| Formula | Symmetry | System | Method | Remark | Formation energy E_f [eV] |
|---|---|---|---|---|---|
| ordered Hf0.25Zr0.25Ti0.5O2 | Pm | neutral Hf on the Ti site (site 2 of 2), 24-atom cell, from the pure elements | MACE-MPA-0 (machine-learned potential) | - | -1.74 |
| LaAg2 | Fd-3m | neutral Ag interstitial, 24-atom cell, Ag-rich | DFT (PBEsol) | - | 1.24 |
| ordered Hf0.125Ti0.875Si | Pm | neutral Si vacancy (site 8 of 8), 32-atom cell, from the pure elements | r²SCAN+rVV10 | doubtful: it includes the strain energy of another functional's geometry | 2.81 |
| ordered CuIn0.5Al0.5O2 | C2/m | neutral H interstitial defect, under -0.5% of biaxial strain in the (001) plane (on the ordered crystal's own axes), 32-atom cell, from the pure elements | DFT (PBE) | doubtful: it includes the strain energy of another functional's geometry | 0.73 |
| 2H-silicon carbide | P6_3mc | neutral C on the Si site, 36-atom cell, C-rich | rev-vdW-DF2 | doubtful: it includes the strain energy of another functional's geometry | 2.87 |
| ordered In0.75Ga0.25P | R3m | neutral In vacancy (site 2 of 3), 32-atom cell, from the pure elements | PBEsol+D3 | doubtful: it includes the strain energy of another functional's geometry | 3.97 |
| Zr3GeO8 | I-42m | neutral O vacancy (3-fold site), 24-atom cell, from the pure elements | SevenNet-0 (machine-learned potential) | - | 6.02 |
| CaBe2Ge2 | P4/nmm | neutral Ge vacancy (5-fold site), 30-atom cell, from the pure elements | DFT (PBEsol) | - | 2.69 |
| In2AlN3 | P3m1 | neutral Al on the In site (site 1 of 2), 24-atom cell, from the pure elements | DFT (PBEsol) | - | -2.94 |
| Mg2Ni3Ga | R-3m | neutral Mg vacancy, 24-atom cell, from the pure elements | vdW-DF-cx | doubtful: it includes the strain energy of another functional's geometry | 2.31 |
| ordered Si0.5Ge0.5 | Pmma | neutral Si self-interstitial, 32-atom cell, Si-rich | MACE-MPA-0 (machine-learned potential) | - | 2.79 |
| MgHfB4 | Pmmm | neutral H interstitial defect, 24-atom cell, from the pure elements | DFT (PBEsol) | - | 0.92 |
| NaCuSe | P4/nmm | neutral Na vacancy, 24-atom cell, from the pure elements | DFT (r2SCAN) | - | 1.58 |
| ordered In0.5Al0.5As0.5Sb0.5 | R3m | neutral As on the Sb site, 28-atom cell, from the pure elements | PBE+D3 | doubtful: it includes the strain energy of another functional's geometry | -0.29 |
| tsumoite (bismuth monotelluride) | - | neutral Bi vacancy (site 1 of 3), 36-atom cell, Te-rich | SevenNet-l3i5 (machine-learned potential) | doubtful: it includes the strain energy of another functional's geometry | 0.28 |
| ordered Ta0.25Nb0.75Se2 | P3m1 | neutral Se self-interstitial, 36-atom cell, from the pure elements | PBE+D3(BJ) | - | 1.46 |
| Ru | Fm-3m | neutral Ru vacancy, 27-atom cell, from the pure elements | PET-OMat-S (machine-learned potential) | - | 2.48 |
| ordered W0.5Mo0.5Se2 | P-6m2 | neutral H interstitial defect, 24-atom cell, from the pure elements | DFT (PBEsol) | doubtful: it includes the strain energy of another functional's geometry | 1.01 |
| CaNi4PbSi2 | P-6m2 | neutral Pb vacancy, 32-atom cell, from the pure elements | PET-OMat-S (machine-learned potential) | - | 1.57 |
| CuAu-ordered Ga2AsSb | P-4m2 | neutral Sb vacancy, 32-atom cell, from the pure elements | DFT (r2SCAN) | - | 2.74 |
| TaNb3P4 | C2 | neutral Nb vacancy (site 2 of 2), 32-atom cell, from the pure elements | SevenNet-l3i5 (machine-learned potential) | - | 2.88 |
| Si4Ge3C | P-43m | neutral C on the Si site, 64-atom cell, from the pure elements | PET-OMat-S (machine-learned potential) | - | 2.31 |
| GeBi2Se2Te2 | - | neutral Te vacancy (6-fold site) in a sheet, 28-atom cell, from the pure elements | DFT (PBE) | - | 1.40 |
| MoSSe | P-6m2 | neutral Se on the S site, 24-atom cell, from the pure elements | DFT-LDA | doubtful: it includes the strain energy of another functional's geometry | 0.57 |
| PtPdGe2 | P21 | neutral Pt-on-Pd antisite, 32-atom cell, from the pure elements | DFT (r2SCAN) | doubtful: it includes the strain energy of another functional's geometry | 0.00 |
| WSeTe | P-6m2 | neutral Se-on-Te antisite, 24-atom cell, from the pure elements | DFT-LDA | doubtful: it includes the strain energy of another functional's geometry | -0.76 |
| Ge5Si | P2_1 | neutral Ge vacancy (site 2 of 4), 24-atom cell, Ge-rich | optB88-vdW | doubtful: it includes the strain energy of another functional's geometry | 1.90 |
| ordered In0.75Ga0.25P0.5As0.5 | Pm | neutral In on the Ga site, 32-atom cell, from the pure elements | DFT (PBEsol) | - | 0.06 |
| NbWS3Se | P3m1 | neutral S vacancy (site 3 of 3), under +2% of biaxial strain in the (0001) plane, 24-atom cell, from the pure elements | DFT-LDA | doubtful: it includes the strain energy of another functional's geometry | 4.38 |
| InGaMgO4 | R3m | neutral O vacancy (next to 3 In and 1 Mg), 28-atom cell, from the pure elements | SevenNet-l3i5 (machine-learned potential) | - | 4.96 |
| tin tungstate | I4_1md | neutral W vacancy, 24-atom cell, from the pure elements | PET-OMAD-S (machine-learned potential) | - | 1.91 |
| MoVS2Se2 | P3m1 | neutral Se vacancy (next to 3 Mo), 24-atom cell, from the pure elements | PBE+D3(BJ) | - | 2.83 |